Calculated properties

According to r2SCAN, Mg2NBr [P-3m1, no. 164] has a volume of 19.3 Å³/atom.
According to r2SCAN0, antifluorite potassium telluride has a computed bandgap energy of 3.80 eV.
At the r2SCAN+rVV10 level, MnCuP [F-43m] shows a ρ of 5.74 g/cm3, an energy relative to competing phases of 17 meV/atom and an atomization energy per atom of 4.09 eV atom⁻¹.
At the PBE level, Ir3Ru4Zr4As6 [I4/mmm, no. 139] shows a magnetization M of 0.00 μB per atom.
According to HSE06, HfCu2N2 [P-3m1, no. 164] has a computed direct gap Eg^dir of 0.55 eV, a ρ of 10.05 g/cm3 and an energy relative to competing phases of 334 meV/atom.
According to DD-r2SCANH, LiNa4F5 [I4/mmm, no. 139] has an energy by which the lowest direct gap exceeds the band gap with the DD-r2SCANH functional of 0.00 eV.
At the r2SCAN+rVV10 level, ZnMnPN3 [Cc] shows a magnetization M of 0.00 μB per atom.
At the r2SCAN level, SnLu3C [Pm-3m, no. 221] shows a bulk modulus of 97 GPa.
At the r2SCAN level, L10 PtV shows a ρ of 14.38 g/cm3, an energy relative to competing phases of 41 meV/atom, an atomization energy per atom of 5.81 eV atom⁻¹ and a density of states at the Fermi level of 0.64 per eV per atom.
According to r2SCAN, Re3WC [P-6m2, no. 187] has a ΔHf of 0.02 eV atom⁻¹.
According to r2SCAN, BiLaBa2O6 [P2_1/c, no. 14] has an O2 release energy of 3.54 eV per molecule and a first-stage gravimetric O2 release capacity of 2.2 %.
At the r2SCAN level, MoSmTe5 [P-1, no. 2] shows a volume of 30.2 Å³/atom.
At the r2SCAN level, KIr2B2 [I4/mmm] shows a volume of 18.2 Å³/atom.
At the PBE level, BePt2Sc [Pnma, no. 62] shows a ΔHf of -1.00 eV atom⁻¹.
At the r2SCAN+D4 level, TeCl [C2/m, no. 12] shows a magnetization M of 0.00 μB per atom.
At the r2SCAN+rVV10 level, TiCu2Rb2S4 [P4_2/mcm, no. 132] shows a computed direct gap Eg^dir of 2.05 eV.